{"compound": "wz-GaN with a cation-site Sc concentration of 41.7%", "system": "(0001) film, in-plane biaxial strain -1%, a single quasi-random Ga28Sc20N48 configuration", "method": "DFT (PBEsol)", "remark": "the same calculation in r2SCAN+rVV10 missed its lab check", "optical permittivity perpendicular to c": 6.28, "optical permittivity along c": 6.52}
{"compound": "Si(110), with one H on each top Si atom", "system": "reaction Si-H* + SiH4 → Si-SiH3* + H2, 1.25 nm² cell", "method": "r²SCAN+rVV10", "length of the new Si-Si bond in the product [Å]": 2.35}
{"compound": "O-deficient orthorhombic Pca2_1 ZrO2 with uncompensated vacancies on 3.12% of the O sites", "system": "(001)-oriented film, +2% biaxial strain, Zr32O62 supercell", "method": "HSE06 on r²SCAN+rVV10 geometries", "remark": "not checked against measurements", "calculated band gap (counting any defect levels) [eV]": 2.1}
{"compound": "adsorbed Al(CH3O)(CH3)2 on Al-terminated Al3Ta(110)", "method": "optB88-vdW//rev-vdW-DF2", "remark": "the same calculation in rev-vdW-DF2 missed its lab check", "adsorption energy (negative if bound) [eV]": -1.99, "formation energy (against Al(s), CH4(g), H2O(g) and H2(g)) [eV]": -0.60}
{"compound": "half-Heusler PtMgSb", "space_group": "F-43m, no. 216", "system": "r2SCAN-relaxed structure", "method": "r²SCAN + Boltzmann transport with a constant mean free path", "remark": "this method missed its lab check", "ordinary weak-field Hall coefficient at 295 K (negative if electron-like) [×10⁻¹⁰ m³/C]": 2.44}
{"compound": "cubic BAs", "space_group": "F-43m", "system": "W on B's site, charge -1, W relaxed off the site, like an interstitial beside a vacancy, no free-carrier scattering, 1e20 defects/cm³", "method": "PBEsol (partly with r²SCAN force constants) + T-matrix and Boltzmann transport", "remark": "the same calculation in r2SCAN missed its lab check on dopants that give free carriers; rough, as its electronic state depends on the k-points; sensitive to a small gap between the defect's levels", "reduction of the lattice thermal conductivity at 300 K [%]": 95, "added thermal resistivity at 300 K [m K/kW]": 15}
{"compound": "cubic AlIr", "space_group": "Pm-3m, no. 221", "system": "free-standing 1.17 nm diameter [100] nanowire, 24-atom Al12Ir12 repeat unit, axial transport at 300 K", "method": "PBEsol + non-self-consistent spin-orbit coupling on rescaled r²SCAN geometries", "remark": "not checked against measurements", "ballistic conductance (Fermi level shifted by -0.2 eV) [G₀]": 12.0, "ballistic conductance (Fermi level shifted by -0.1 eV) [G₀]": 12.1, "ballistic conductance (Fermi level shifted by +0.1 eV) [G₀]": 11.9, "ballistic conductance (Fermi level shifted by +0.2 eV) [G₀]": 11.6}
{"compound": "gas-phase dissociation InMe2(acac) → InMe(acac) + CH3", "system": "acac: acetylacetonato", "method": "ωB97M-V//ωB97X-D3(BJ)", "remark": "not checked against measurements", "bond dissociation energy at 0 K [eV]": 2.85}
{"compound": "inward hopping of F at the Cu (111) facet", "system": "2.0 × 10¹⁴ F atoms/cm², from the preferred adsorption site to the preferred site up to 2.15 Å below the surface", "method": "RPBE + harmonic transition-state theory on rescaled rev-vdW-DF2 geometries and vibrations", "remark": "not checked against measurements", "log10 of the rate constant in s⁻¹ (200 °C)": -16.2, "log10 of the rate constant in s⁻¹ (300 °C)": -11.2, "log10 of the rate constant in s⁻¹ (400 °C)": -7.7}
{"compound": "bare Co(0001) as against amorphous HfO2 with 6.7 × 10¹⁴ OH/cm²", "system": "initial uptake of MoO2Cl2 after the inhibitor acetylacetone (enol) (100 Pa; a layer with a one-molecule gap in each cell wherever it stays), partial pressure of the precursor: 10 Pa", "method": "transition-state theory on r²SCAN+rVV10 (no better than guessing on published processes)", "remark": "this method missed its lab check on sticking probabilities; first steps on ideal surfaces, not a film's selectivity; one patch of a glass that a learned potential made; this approach missed its lab check on selectivity; uptake on Co(0001) may be too high; uptake on HfO2 is rough", "log10 of the uptake rate on Co(0001) over that on HfO2 (250 °C)": 0.0, "log10 of the uptake rate on Co(0001) over that on HfO2 (400 °C)": 0.1}
{"compound": "gaseous CuBr2", "system": "name: copper dibromide", "method": "CCSD(T)//ωB97X-D3(BJ)", "remark": "not checked against measurements", "vertical electron affinity [eV]": 4.37, "adiabatic electron affinity [eV]": 4.40, "anion vertical detachment energy [eV]": 4.55}
{"compound": "InGaZnO4 in a low-density amorphous state at 5.53 g/cm³", "system": "O atom (bonded to 1 In, 1 Ga and 1 Zn at 1.83 to 2.06 Å), quenched sample no. 4, free of defects", "method": "HSE06 on r²SCAN geometries", "remark": "such values missed their lab check; a learned potential made the glass", "quadrupole coupling C_Q of ¹⁷O [MHz]": 6.40}